First-principles data

[PET-OMAD-S (machine-learned potential)] monoclinic AlHF2 (C2/c): G_VRH = 55.34 GPa, Young's modulus (Voigt–Reuss–Hill average) = 121.5 GPa, highest Γ-point phonon frequency of the simulation cell = 1916 cm⁻¹, ΔH_mix relative to AlH3 (R-3c) and AlF3 (R-3c) = 27.25 meV/atom, Voigt-Reuss-Hill Poisson ratio ν_VRH = 0.098, aggregate compressional wave velocity VP = 6.945 km/s